Simulation summary

[PET-OMat-S (machine-learned potential)] ScPt2Al intermetallic (space group P6_3/mmc, #194): shear modulus (Hill average) = 50.31 GPa, Young's modulus (Hill average) = 135.2 GPa, elastic constant C11 = 218.6 GPa, elastic constant C12 = 119.5 GPa, elastic constant C13 = 98.93 GPa, elastic constant C33 = 223.7 GPa
[rigid-ion Morse (force field)] BaSr2CaO4 (space group P4/mmm): shear modulus (Hill average) = 39.93 GPa, Young's modulus (Hill average) = 101.5 GPa, highest zone-centre vibration of the computed cell = 479.2 cm⁻¹, Poisson's ratio (Hill average) = 0.271, longitudinal speed of sound in a polycrystal = 5.031 km/s, transverse speed of sound in a polycrystal = 2.822 km/s
[GGA-PBEsol] Rb2CuBi intermetallic (space group Cmcm, #63): shear modulus (Hill average) = 6.13 GPa, Young's modulus (Hill average) = 16.22 GPa, Poisson's ratio (Hill average) = 0.323, longitudinal speed of sound in a polycrystal = 2.160 km/s, transverse speed of sound in a polycrystal = 1.105 km/s
[PET-OMAD-S (machine-learned potential)] GaAl2As2Sb (space group I-4m2, #119): shear modulus (Hill average) = 32.37 GPa, Young's modulus (Hill average) = 82.13 GPa, elastic constant C11 = 107.8 GPa, elastic constant C12 = 24.84 GPa, elastic constant C13 = 44.97 GPa, elastic constant C33 = 87.14 GPa
[DFT-LDA] AuAsCO (space group P2_1/m, #11): shear modulus (Hill average) = 9.81 GPa, Young's modulus (Hill average) = 26.31 GPa, Poisson's ratio (Hill average) = 0.341
[MACE-MPA-0 (machine-learned potential)] Na2CdZn3AlGaO8 (space group P1, #1): shear modulus (Hill average) = 35.76 GPa, Young's modulus (Hill average) = 95.68 GPa, Poisson's ratio (Hill average) = 0.338, longitudinal speed of sound in a polycrystal = 5.673 km/s, transverse speed of sound in a polycrystal = 2.807 km/s, elastic Debye temperature = 396.5 K
[PET-OMAD-S (machine-learned potential)] Ti2Nb4C3 (space group P-3m1): shear modulus (Hill average) = 64.83 GPa, Young's modulus (Hill average) = 172.5 GPa, elastic constant C11 = 341.3 GPa, elastic constant C12 = 90.88 GPa, elastic constant C13 = 93.23 GPa, elastic constant C33 = 292.1 GPa
[PET-OMat-S (machine-learned potential)] lead cadmium tin sulfide PbCdSnS3 (space group P3m1, #156): shear modulus (Hill average) = 20.33 GPa, Young's modulus (Hill average) = 54.53 GPa, elastic constant C11 = 80.54 GPa, elastic constant C12 = 45.23 GPa, elastic constant C13 = 45.05 GPa, elastic constant C33 = 83.81 GPa
[PET-OMAD-S (machine-learned potential)] potassium lanthanum telluride KLaTe2 (space group R-3m, #166): shear modulus (Hill average) = 10.63 GPa, Young's modulus (Hill average) = 27.95 GPa, Poisson's ratio (Hill average) = 0.315, longitudinal speed of sound in a polycrystal = 2.871 km/s, transverse speed of sound in a polycrystal = 1.493 km/s, elastic Debye temperature = 148.3 K
[PET-MAD-S 1.6 (machine-learned potential)] Ba4N2FCl (space group R-3m, #166): shear modulus (Hill average) = 24.78 GPa, Young's modulus (Hill average) = 62.84 GPa, elastic constant C11 = 74.59 GPa, elastic constant C12 = 27.58 GPa, elastic constant C13 = 28.44 GPa, elastic constant C33 = 89.97 GPa
[rVV10] In4PbGe3Te4 (space group Cm, #8): shear modulus (Hill average) = 13.74 GPa, Young's modulus (Hill average) = 35.36 GPa, highest zone-centre vibration of the computed cell = 226.7 cm⁻¹, energy of mixing from InGeTe and InPbTe in the R-3m structure = -0.408 meV/atom, Poisson's ratio (Hill average) = 0.287
[PET-MAD-S 1.6 (machine-learned potential)] Sc2PdCuAl4 intermetallic (space group Amm2, #38): shear modulus (Hill average) = 60.01 GPa, Young's modulus (Hill average) = 148.8 GPa, Poisson's ratio (Hill average) = 0.240, longitudinal speed of sound in a polycrystal = 6.205 km/s, transverse speed of sound in a polycrystal = 3.631 km/s, elastic Debye temperature = 468.3 K
[SevenNet-0 (machine-learned potential)] ordered Hf0.5Ti0.5N (space group I4_1/amd, #141): shear modulus (Hill average) = 110.9 GPa, Young's modulus (Hill average) = 295.4 GPa, elastic constant C11 = 572.5 GPa, elastic constant C12 = 145.0 GPa, elastic constant C13 = 149.9 GPa, elastic constant C33 = 594.8 GPa
[Stillinger-Weber (force field)] Cd3Hg3SeTe5 (space group Pmm2, #25): shear modulus (Hill average) = 17.92 GPa, Young's modulus (Hill average) = 47.32 GPa, Poisson's ratio (Hill average) = 0.321, longitudinal speed of sound in a polycrystal = 3.116 km/s, transverse speed of sound in a polycrystal = 1.601 km/s, elastic Debye temperature = 166.8 K
[SG4] ordered In0.25Ga0.75Sb (space group P-43m, #215): shear modulus (Hill average) = 24.79 GPa, Young's modulus (Hill average) = 63.67 GPa, elastic constant C11 = 72.92 GPa, elastic constant C12 = 37.26 GPa, elastic constant C44 = 30.92 GPa, Poisson's ratio (Hill average) = 0.284
[GGA-PBEsol] iridarsenite (IrAs2) (space group P2_1/c, #14): shear modulus (Hill average) = 104.8 GPa, Young's modulus (Hill average) = 261.1 GPa, Poisson's ratio (Hill average) = 0.245, longitudinal speed of sound in a polycrystal = 5.353 km/s, transverse speed of sound in a polycrystal = 3.110 km/s
[PET-MAD-S 1.6+D3(BJ) (machine-learned potential)] Ga7P2Sb5 (space group R3m, #160): shear modulus (Hill average) = 33.91 GPa, Young's modulus (Hill average) = 85.07 GPa, elastic constant C11 = 106.1 GPa, elastic constant C12 = 35.00 GPa, elastic constant C13 = 28.49 GPa, elastic constant C33 = 123.6 GPa
[MACE-MPA-0 (machine-learned potential)] yttrium scandium telluride YScTe (space group P4/nmm, #129): shear modulus (Hill average) = 33.32 GPa, Young's modulus (Hill average) = 86.00 GPa, elastic constant C11 = 91.25 GPa, elastic constant C12 = 68.72 GPa, elastic constant C13 = 44.51 GPa, elastic constant C33 = 118.2 GPa
[rVV10] InSbSe3 (space group P2_1/m, #11): shear modulus (Hill average) = 15.45 GPa, Young's modulus (Hill average) = 40.59 GPa, highest zone-centre vibration of the computed cell = 200.2 cm⁻¹, Poisson's ratio (Hill average) = 0.313
[GFN1-xTB (tight binding)] GeGa2O4 (space group Ama2): shear modulus (Hill average) = 28.26 GPa, Young's modulus (Hill average) = 72.39 GPa, Poisson's ratio (Hill average) = 0.281, longitudinal speed of sound in a polycrystal = 4.705 km/s, transverse speed of sound in a polycrystal = 2.596 km/s, elastic Debye temperature = 344.6 K
[MACE-MPA-0 (machine-learned potential)] tungsten titanium nitride WTi3N4 (space group Pmm2, #25): shear modulus (Hill average) = 139.4 GPa, Young's modulus (Hill average) = 366.1 GPa, Poisson's ratio (Hill average) = 0.313, longitudinal speed of sound in a polycrystal = 7.916 km/s, transverse speed of sound in a polycrystal = 4.129 km/s, elastic Debye temperature = 644.1 K
[SevenNet-0+D3(BJ) (machine-learned potential)] cesium rubidium mercury telluride CsRbHgTe (space group F-43m, #216): shear modulus (Hill average) = 5.41 GPa, Young's modulus (Hill average) = 14.49 GPa, elastic constant C11 = 17.50 GPa, elastic constant C12 = 13.73 GPa, elastic constant C44 = 10.57 GPa, Poisson's ratio (Hill average) = 0.339
[GGA-PBEsol] Al6P3As2Sb (space group P3m1, #156): shear modulus (Hill average) = 38.50 GPa, Young's modulus (Hill average) = 98.49 GPa, elastic constant C11 = 131.2 GPa, elastic constant C12 = 51.03 GPa, elastic constant C13 = 38.12 GPa
[Stillinger-Weber (force field)] Zn4SSe2Te (space group I-42m, #121): shear modulus (Hill average) = 33.50 GPa, Young's modulus (Hill average) = 87.63 GPa, elastic constant C11 = 109.3 GPa, elastic constant C12 = 55.90 GPa, elastic constant C13 = 60.22 GPa, elastic constant C33 = 113.5 GPa